Simulation summary

Within r²SCAN, interstitial Cu paired with C substituting for Si in alpha-quartz silicon dioxide (P3221) (q = +1) (remark: such values missed their lab check) is found to have an initial-state Si 2p binding-energy shift from the perfect crystal (mean over 2 atoms 3.6 Å from the defect's centre) of 1.08 eV, an initial-state Si 2p binding-energy shift from the perfect crystal (mean over 2 atoms 3.7 Å from the defect's centre) of 0.94 eV and an initial-state Si 2p binding-energy shift from the perfect crystal (one atom 4.1 Å from the defect's centre) of 1.26 eV.
Interstitial N paired with a substitutional C dopant in Si (silicon) (q = -1) was studied in r²SCAN (remark: such values missed their lab check; one k-point can split like atoms by about 0.3 eV; the frozen core may make Si's shifts 10 to 20% too large), where its initial-state Si 2p binding-energy shift from the perfect crystal (one atom 1.2 Å from the defect's centre) equals -0.31 eV, its initial-state Si 2p binding-energy shift from the perfect crystal (mean over 2 atoms 2.3 Å from the defect's centre) equals 0.40 eV, its initial-state Si 2p binding-energy shift from the perfect crystal (one atom 3.0 Å from the defect's centre) equals -0.80 eV, its initial-state Si 2p binding-energy shift from the perfect crystal (one atom 3.1 Å from the defect's centre) equals 0.15 eV, its initial-state Si 2p binding-energy shift from the perfect crystal (mean over 2 atoms 3.3 Å from the defect's centre, the lower in value of 2 sorts there) equals -0.44 eV and its initial-state Si 2p binding-energy shift from the perfect crystal (mean over 2 atoms 3.3 Å from the defect's centre, the higher in value of 2 sorts there) equals -0.20 eV.
Within r²SCAN, the C vacancy paired with N substituting for C in 4H-silicon carbide (4H, q = -1, sites: C (4 Si at 1.89 Å) and C (4 Si at 1.88–1.90 Å)) (remark: such values missed their lab check; the frozen core may make Si's shifts 10 to 20% too large) is found to have an initial-state Si 2p binding-energy shift from the perfect crystal (one atom 1.2 Å from the defect's centre) of -0.81 eV, an initial-state Si 2p binding-energy shift from the perfect crystal (one atom 2.0 Å from the defect's centre) of -0.02 eV, an initial-state Si 2p binding-energy shift from the perfect crystal (mean over 2 atoms 2.4 Å from the defect's centre) of -0.85 eV, an initial-state Si 2p binding-energy shift from the perfect crystal (mean over 2 atoms 2.9 Å from the defect's centre) of 0.05 eV and an initial-state Si 2p binding-energy shift from the perfect crystal (one atom 3.4 Å from the defect's centre) of -0.86 eV.